Ti2Nb4N3 [Cm], Sb substituting for Nb (site 3 of 3), 1 in 12 | DFT (r2SCAN) | density of states within about 0.4 eV of the Fermi level: 0.432 states/eV per atom
Cu2HfP2 [P-3m1], Sc substituting for Hf, 1 in 6 | HSEsol | density of states within about 0.4 eV of the Fermi level: 0.092 states/eV per atom
monoclinic La<sub>3</sub>GeSe<sub>2</sub> [C2/m] | r2SCAN+SOC | density of states within about 0.4 eV of the Fermi level: 0.351 states/eV per atom
tetragonal V<sub>2</sub>Rh<sub>2</sub>In [I4/mmm] | DFT (r2SCAN) (remark: doubtful: the average over energy may be far from the value at the Fermi level itself, and can even change the other way) | density of states within about 0.4 eV of the Fermi level: 0.747 states/eV per atom
IrRh3Cu3 [P63/m], neutral Ir vacancy, 28-atom cell | DFT (r2SCAN) | density of states within about 0.4 eV of the Fermi level: 1.020 states/eV per atom
TiAl3-type TaPd<sub>3</sub> | HISS | density of states within about 0.4 eV of the Fermi level: 0.257 states/eV per atom
cubic Ni<sub>6</sub>Zn<sub>2</sub>C [Fm-3m] | hybrid DFT (HSE06) | density of states within about 0.4 eV of the Fermi level: 0.153 states/eV per atom
Y3Tl [R-3m], Sn substituting for Tl, under +0.75% of biaxial strain in the (111) plane, 1 in 9 | DFT-LDA | density of states within about 0.4 eV of the Fermi level: 1.216 states/eV per atom
cubic Nb<sub>3</sub>Sn, calcium dopant on a niobium site, 1/24 substitution | GAM | density of states within about 0.4 eV of the Fermi level: 1.060 states/eV per atom
Nb3Mo3CN5 [P3m1], Si substituting for C, 1 in 4 | DFT (PBEsol) | density of states within about 0.4 eV of the Fermi level: 0.435 states/eV per atom
orthorhombic TiRuNiAl [Pmmm] | DFT (r2SCAN) | density of states within about 0.4 eV of the Fermi level: 0.645 states/eV per atom
MgLaCu2Si2 [C2/m], neutral La vacancy, 24-atom cell | DFT (r2SCAN) | density of states within about 0.4 eV of the Fermi level: 0.357 states/eV per atom
tetragonal VFe<sub>4</sub>Al<sub>3</sub> [P4/mmm] | DFT (PBEsol) | density of states within about 0.4 eV of the Fermi level: 0.822 states/eV per atom | spin polarisation near the Fermi level: -42.27 % | largest spin moment on one atom: 0.728 μB
triclinic Ge<sub>2</sub>SbS<sub>3</sub> [P-1], selenium dopant on an antimony site, 1/6 substitution | r2SCAN+rVV10 | density of states within about 0.4 eV of the Fermi level: 0.171 states/eV per atom
hexagonal Ba<sub>2</sub>Au<sub>2</sub>SnAs [P-6m2], neutral gold vacancy (next to 3 As), periodic cell with 24 atoms | WC | density of states within about 0.4 eV of the Fermi level: 0.557 states/eV per atom
δ-AuSn [P63/mmc], Pd substituting for Sn, 12.5% Pd | DFT (r2SCAN) | density of states within about 0.4 eV of the Fermi level: 0.375 states/eV per atom
monoclinic TaSn<sub>3</sub>SSe<sub>7</sub> [Pm], neutral interstitial oxygen, periodic cell with 24 atoms | rVV10 | density of states within about 0.4 eV of the Fermi level: 0.259 states/eV per atom
hexagonal LaNi<sub>4</sub>Cu [P-6m2] | r2SCAN+rVV10 | density of states within about 0.4 eV of the Fermi level: 0.770 states/eV per atom | spin polarisation near the Fermi level: -43.17 % | largest spin moment on one atom: 0.337 μB
tetragonal Pt<sub>5</sub>AgSi [P4/mmm] | r2SCAN+SOC | density of states within about 0.4 eV of the Fermi level: 0.679 states/eV per atom
Sc2IrPd3Si4 [C222] | MS-B86bl | density of states within about 0.4 eV of the Fermi level: 0.409 states/eV per atom
Fe6In2SnPb3 [Imm2] | DFT (PBEsol) (remark: not the ground state) | density of states within about 0.4 eV of the Fermi level: 0.706 states/eV per atom | spin polarisation near the Fermi level: -34.36 % | shear modulus (Hill average): 51.77 GPa | Young's modulus (Hill average): 131.3 GPa | highest zone-centre vibration of the computed cell: 254.8 cm⁻¹ | largest spin moment on one atom: 2.042 μB
Hf4GaSnN2 [P-6m2] | optPBE-vdW | density of states within about 0.4 eV of the Fermi level: 0.371 states/eV per atom
trigonal Pd<sub>6</sub>SiSb<sub>2</sub> [P31m], bismuth dopant on an antimony site, 1/12 substitution | DFT (r2SCAN) | density of states within about 0.4 eV of the Fermi level: 0.324 states/eV per atom
tetragonal CoTe [P4/nmm], chlorine dopant on a tellurium site, 1/16 substitution | HSE12s (remark: doubtful: the cells may be in different spin or electronic states, so their differences needn't come from the stated change) | density of states within about 0.4 eV of the Fermi level: 0.493 states/eV per atom